## AgNa2K3Te3 (space group Amm2)
BEEF-vdW results
remark: doubtful: the cell and its end members may not have kept one structure
enthalpy of mixing ΔH_mix from the P-62m end members KNaTe and KAgTe: 1.202 meV/atom

## Ag2NaK3Te3 (space group Amm2)
PBEsol results
remark: doubtful: the cell and its end members may not have kept one structure
enthalpy of mixing ΔH_mix from the P-62m end members KNaTe and KAgTe: 3.593 meV/atom